Computed values

formula	space group	system	method	remark	result
SnSi₃C₂Ge₂	Amm2	external pressure of 1.5 GPa	GGA-PBEsol	-	V/N 16.1 A^3/atom
In₃GaAlSb₅	Cm	-	GGA-PBE	-	K_0 40 GPa
ZnPbPAs	P3m1	-	GGA-PBEsol	-	volumetric mass density 6.356 g/cc; average nearest-neighbor distance 2.485 angstrom; unit cell dimension a 4.089 angstrom; lattice parameter c 6.829 angstrom; average of the 4 shortest interatomic distances from the Pb site 2.672 angstrom
MoTe2	-	sheet, -0.5% biaxial strain in its plane	DFT-LDA	without LO-TO splitting	highest optical phonon frequency at Γ 296 cm^-1